We ran SevenNet-l3i5 (machine-learned potential) on a neutral P vacancy defect (Vac(P)) in rhombohedral La3P2 (R-3m, no. 166) (P-rich limit, 35-atom supercell) and found that its E_form is 3.64 eV.
We ran HSE06 on a neutral Ni vacancy in NiAg2Cu4 (I4mm) (35-atom cell, from the pure elements) (remark: doubtful: it includes the strain energy of another functional's geometry) and found that its E_form is 0.37 eV.
When a neutral N vacancy defect (Vac(N)) (next to 3 Sc and 1 Sn) in monoclinic Sc2ZnSnN4 (Pm, no. 6) (32-atom cell, chemical potentials of the pure elements) is calculated with PBEsol, the E_form is 2.73 eV.
We ran r2SCAN+rVV10 on a neutral N interstitial in Ce5Fe2B6 (R-3m) (52-atom cell, from the pure elements) (remark: doubtful: it includes the strain energy of another functional's geometry) and found that its E_form is -2.22 eV.
We ran PBEsol on neutral Ga on the Sb site (Ga(Sb)) (site 3 of 3) in orthorhombic Ga5AlP3Sb3 (Pmm2, no. 25) (24-atom cell, chemical potentials of the pure elements) and found that its E_form is 0.83 eV.
When a neutral F self-interstitial (F(i)) in rhombohedral ZnNbF6 (R-3, no. 148) (32-atom cell, chemical potentials of the pure elements) is calculated with r2SCAN+SOC (remark: doubtful: it includes the strain energy of another functional's geometry), the E_form is -4.09 eV.
We ran SevenNet-0 (machine-learned potential) on a neutral Hf vacancy defect (Vac(Hf)) in a sheet of hafnium triselenide (Hf-rich limit, 32-atom supercell) and found that its E_form is 5.06 eV.
When a neutral Ga vacancy defect (Vac(Ga)) (site 1 of 4) in orthorhombic Ga4Se3S (Pmn2_1, no. 31) (32-atom cell, chemical potentials of the pure elements) is calculated with r2SCAN+D3(BJ), the E_form is 2.75 eV.